First-principles data

According to DFT-PBEsol, wurtzite GaN with Mg on 4.17% of the cation sites and O on 4.17% of the anion sites (zero stress, single Ga₄₆Mg₂N₄₆O₂ SQS, homogeneous polarization switching via the nonpolar h-BN-like phase) (remark: not checked against measurements) has a switching barrier of 425.6 meV per formula unit and an energy of the reversed state relative to the start, with the dopants left in place of 0.4 meV per formula unit.
At the CCSD(T)//ωB97X-D3(BJ) level, gaseous MoCl2(OMe) (name: dichloro(methoxo)molybdenum) (remark: not checked against measurements) shows a vertical ionization energy of 8.64 eV, an adiabatic ionization energy of 7.96 eV, a vertical electron affinity of 1.11 eV, an adiabatic electron affinity of 1.69 eV and an anion vertical detachment energy of 2.65 eV.
According to r2SCAN+rVV10, the reaction aniline → NHPh* + H* (by N-H scission) on amorphous WO3 with 4.1 OH per nm² (a model of tungsten's native oxide) (1.46 nm² cell) (remark: this method missed its lab check on barriers; one patch of a glass that a learned potential made) has an activation barrier (from the adsorbed state) of 1.67 eV and a transition-state energy (relative to the separated reactants) of 0.57 eV.
At the r2SCAN ΔSCF on r2SCAN+rVV10 geometries level, a C atom (bonded to H, 2 C and Ru; one of 4 alike) of intact adsorbed (benzene)(1,3-cyclohexadiene)ruthenium on pristine Mo(110) (coverage = 0.89/nm2) (remark: its lab check passed, but had no case like this; partly dissociated, with a bond stretched by over 18%) shows a core-level C 1s binding energy (from the Fermi level, calibrated to one measured line) of 284.46 eV.
According to optB88-vdW//rev-vdW-DF2, HCOO* on Ru(10-15) (slab area 1.35 × 10⁻¹⁴ cm² per cell) has a mean formation energy per adsorbate (8.9 per nm², against H2O(g), CH4(g) and H2(g)) of 0.79 eV.
According to r2SCAN on HSE06 geometries, an Al vacancy in theta-Al₂O₃ (charge +1, spin 1, on the Al site with 4 O at a mean 1.77 Å, about C1 symmetry, nucleus: O with 4 Al at 1.80 to 2.04 Å, 2.63 Å from the atom with the most spin) (remark: the state is in doubt) has a quadrupole coupling eQVzz/h of ¹⁷O of -0.90 MHz and a net spin on the atom (in its Voronoi cell) of 0.035 electrons.
At the DFT (r2SCAN) level, an O atom (bonded to 1 In and 2 Ga; 2.57 Å from the defect) at an O vacancy holding one H (charge +1; as H on metal; the missing O was bonded to 2 In and 1 Ga; nearest metals Ga at 1.9 Å, In at 2.3 Å, In at 2.6 Å, Zn at 2.8 Å and In at 3.1 Å) in amorphous InGaZnO4 (cooled at 270 K/ps) (remark: such values missed their lab check; a learned potential made the glass) shows a quadrupole coupling C_Q of ¹⁷O of 5.38 MHz and a field-gradient asymmetry η of 0.53.
According to HSE06 on r2SCAN+rVV10 geometries, monoclinic P21/c ZrO₂ with 6.25% cation-site Sm doping and 1.56% of O sites vacant for charge compensation (fully relaxed, single Zr₃₀Sm₂O₆₃ SQS) (remark: not checked against measurements; 4f levels left out) has a highest filled level relative to the polar Pca21 phase's (aligned at the anions) of 0.02 eV and a lowest empty level relative to the polar Pca21 phase's (aligned at the anions) of 0.45 eV.
According to HISS, a near-interfacial germanium vacancy in a SiO₂/Si₀.₇₅Ge₀.₂₅ heterostructure ((001) orientation, Si₀.₇₅Ge₀.₂₅ strained to match Si) (6.3 Å into the Si0.75Ge0.25 from interface 1, at a site bonded to 1 Ge + 3 Si, Fermi level at the VBM of Si0.75Ge0.25, against Ge) (remark: one site in one model; a nearby site is lower; a lower state of another sort isn't counted; not checked against measurements) has a formation energy (charge +1) of 4.29 eV.
According to transition-state theory on rev-vdW-DF2//r2SCAN+rVV10, acetone adsorbed on bare Cu(111) surface (0.88 nm² of surface per supercell) (remark: this method missed its lab check on desorption) has a Arrhenius activation energy of molecular desorption (250 °C) of 0.32 eV, a log10 of the rate constant of molecular desorption in s⁻¹ (150 °C) of 11.8, a log10 of the rate constant of molecular desorption in s⁻¹ (250 °C) of 12.6 and a log10 of the rate constant of molecular desorption in s⁻¹ (350 °C) of 13.1.
According to transition-state theory with Eckart tunneling on PBE0-D3(BJ)//ωB97X-D3(BJ), the abstraction Al(CH₃)₂Cl(g) + H(g) → Al(CH₃)₂(g) + HCl(g) has a log10 of the rate constant in cm³ molecule⁻¹ s⁻¹ (100 °C, high-pressure limit) of -19.6, a log10 of the rate constant in cm³ molecule⁻¹ s⁻¹ (200 °C, high-pressure limit) of -17.6, a log10 of the rate constant in cm³ molecule⁻¹ s⁻¹ (300 °C, high-pressure limit) of -16.4 and a log10 of the rate constant in cm³ molecule⁻¹ s⁻¹ (400 °C, high-pressure limit) of -15.5.
According to hybrid DFT (HSE06), a substitutional In impurity at the Ge site in α-GeSe in No. 62 has a distance from the In atom to its nearest neighbour, Se (charge +1) of 2.67 Å, a displacement of the In atom from the lattice site (charge +1) of 0.50 Å, a distance from the In atom to its nearest neighbour, Se (charge 0) of 2.72 Å, a displacement of the In atom from the lattice site (charge 0) of 0.30 Å, a distance from the In atom to its nearest neighbour, Se (charge -1) of 2.83 Å and a displacement of the In atom from the lattice site (charge -1) of 0.39 Å.
At the rev-vdW-DF2 level, dissociation of adsorbed SiH₃I into SiH₃* and I* on Si-terminated TaSi₂(10-12) (remark: not checked against measurements; the surface itself rearranges) shows a reaction energy (each species adsorbed separately) of -1.47 eV.
According to RPBE, an ordered alloy with In substituting for 1 of 4 Ga atoms in GaN in No. 186 (WZ structure, P3m1 Ga₃InN₄ cell, charge state q = 0, In substituted on whole (0001) planes, tension ∥ [0001], other σ_ij = 0) has a true tensile stress (at 13.2% tensile strain) of 24.2 GPa, a true tensile stress (at 13.8% tensile strain) of 24.1 GPa, a true tensile stress (at 14.4% tensile strain) of 23.9 GPa and a true tensile stress (at 15% tensile strain) of 23.2 GPa.
At the RPBE + transition-state theory with r2SCAN vibrations level, interstitial La in Al2La in Fd-3m (remark: the same calculation in r2SCAN missed its lab check on diffusion in compounds; its lowest form is La on Al's site plus Al interstitial; a lower path may exist) shows a log10 of the defect's own diffusion coefficient in cm²/s at 300 °C of -17.5.
According to r2SCAN with semicore states, an O atom (bonded to 3 In at 2.04 to 2.13 Å) in amorphous InGaZnO_x (In/Ga/Zn molar ratio 2/2/1) (defect-free, melt-quenched sample 5) (remark: such values missed their lab check; a learned potential made the glass) has a quadrupole coupling C_Q of ¹⁷O of 4.89 MHz.